We ran rev-vdW-DF2 on PbZrO3 (P4mm) and found that its mean electron effective mass is 0.33 m_e.

We ran PW91 on Ag<sub>2</sub>CO<sub>3</sub> (C2/m) and found that its mean electron effective mass is 0.56 m_e.

When cubic AlLaO<sub>3</sub> (Pm-3m) (+4.5% equibiaxial strain in (111)) is calculated with PBE+D3(BJ), the mean electron effective mass is 0.61 m_e.

We ran PBEsol+U on KBiTi2O6 (Pmm2) and found that its mean electron effective mass is 1.32 m_e.

When MgCdS2 (R-3m) (+1.5% biaxial strain in the (0001) plane, other dimensions held) is calculated with GGA-PBEsol, the mean electron effective mass is 0.28 m_e.

We ran GGA-PBEsol on a nanosheet of Sc<sub>2</sub>Sb<sub>2</sub>S<sub>3</sub>Te<sub>2</sub>Se and found that its mean electron effective mass is 0.58 m_e.

When AlGa<sub>2</sub>PAs<sub>2</sub> (Pm) (-1% equibiaxial strain in (001)) is calculated with PBE+D3(BJ), the mean electron effective mass is 0.17 m_e.

We ran GGA-PBEsol on MoW<sub>3</sub>Se<sub>4</sub>Te<sub>4</sub> (Pmm2) (uniaxial [001] strain of +1%) (remark: doubtful) and found that its mean electron effective mass is 0.58 m_e.

We ran r²SCAN on Cs3KRb2Cl3Br3 (Cmm2) (+3.6% biaxial strain in the (010) plane) and found that its mean electron effective mass is 0.36 m_e.

We ran PBE+D3 on Ge3Si3N8 (P-6) and found that its mean electron effective mass is 0.41 m_e.

When AlGaInP<sub>3</sub> (Imm2) is calculated with optB88-vdW, the mean electron effective mass is 0.14 m_e.

When LiCu7O4 (C2/m) is calculated with r²SCAN, the mean electron effective mass is 1.84 m_e.

When GaAlNP (Pmc21) is calculated with revPBE+D3 (remark: doubtful: the gap is so narrow that the bands may be inverted), the mean electron effective mass is 0.26 m_e.

We ran GGA-PBE on β-Y<sub>2</sub>Si<sub>2</sub>O<sub>7</sub> (C2/m) (applied [010]–[100] shear of +3.38%) and found that its mean electron effective mass is 0.52 m_e.

We ran PBE+D4+SOC on Zn<sub>4</sub>Te<sub>2</sub>SSe (Amm2) (at a pressure of 4 GPa) and found that its mean electron effective mass is 0.13 m_e.

We ran GGA-PBEsol on Nb<sub>2</sub>AlLaO<sub>8</sub> (C2) and found that its mean electron effective mass is 2.49 m_e.